Re_6 cluster on monolayer MoTe2, lowest-energy structure lying parallel to the surface | r²SCAN+rVV10 | r_min(Re-Re) within the cluster: 2.24 Å | distance to the nearest surface Te atom: 2.60 Å | Q_Bader of the cluster: 0.32 e | cluster net spin magnetic moment from Hirshfeld analysis: 2.7 μ_B | cluster–support adhesion energy, E_adh (gas-phase cluster fixed in the adsorbed geometry as reference, positive for binding): 5.27 eV
Re_5 cluster on monolayer MoS2, lowest-energy structure lying parallel to the surface | r²SCAN+rVV10 | r_min(Re-Re) within the cluster: 2.23 Å | distance to the nearest surface S atom: 2.27 Å | Q_Bader of the cluster: 1.17 e | cluster net spin magnetic moment from Hirshfeld analysis: 1.1 μ_B | cluster–support adhesion energy, E_adh (gas-phase cluster fixed in the adsorbed geometry as reference, positive for binding): 5.33 eV
Re_3/TaC(100) (clean surface), most stable 3D or vertical isomer | r²SCAN+rVV10 | r_min(Re-Re) within the cluster: 2.41 Å | distance to the nearest surface C atom: 2.11 Å | Q_Bader of the cluster: -0.07 e | cluster net spin magnetic moment from Hirshfeld analysis: 1.6 μ_B | cluster–support adhesion energy, E_adh (gas-phase cluster fixed in the adsorbed geometry as reference, positive for binding): 8.44 eV